Simulation summary

| crystal | system | method | remark | lg of the uptake rate on TiSi2(001) relative to that on SiO2, at 150 °C |
|---|---|---|---|---|
| bare C54-TiSi2(001) versus amorphous SiO2 with 4.1 OH per nm² | initial uptake of tricarbonyl(trimethylenemethane)ruthenium after the inhibitor butanal (100 Pa; a layer with a one-molecule gap in each cell wherever it stays), precursor at 10 Pa | transition-state theory on r²SCAN+rVV10 (no better than guessing on published processes) | this method missed its lab check on sticking probabilities; first steps on ideal surfaces, not a film's selectivity; one patch of a glass that a learned potential made; the reference surface relaxed to a lower form; the slab has a lower form; this approach missed its lab check on selectivity; uptake on TiSi2(001) may be too low | -11.6 |